Calculated properties

At the PET-OMat-S (machine-learned potential) level, NiAu₂CuSn₂ (space group Immm) (remark: without LO-TO splitting) shows a highest optical phonon frequency at Γ of 178 cm^-1.